DFT results

formula; system; method; remark; core-level Si 2p3/2 binding-energy shift (relative to Si bonded to N and 3 C in gaseous SiMe3(NC4H8)) [eV]; initial-state part of the Si 2p3/2 shift (relative to Si bonded to N and 3 C in gaseous SiMe3(NC4H8)) [eV]; final-state (screening) part of the Si 2p3/2 shift (relative to Si bonded to N and 3 C in gaseous SiMe3(NC4H8)) [eV]
(0001)-oriented α-Al2O3 with its surface hydroxylated to 15.3 bridging OH per nm²; "Si atom (in a molecule with no bond to the surface; bonded to N and 3 C) of intact adsorbed trimethyl(pyrrolidino)silane, 0.73 nm⁻² coverage"; r2SCAN ΔSCF on r2SCAN+rVV10 geometries; not checked against measurements; -0.62; 0.12; -0.74